Calculated properties

| compound | symmetry | theory | E_f [eV per atom] |
|---|---|---|---|
| Cd2SSe | Pmc2_1 | PET-OMat-S (machine-learned potential) | -0.63 |
| In4GaSb2As3 | Cm | PBEsol+D3(BJ) | -0.10 |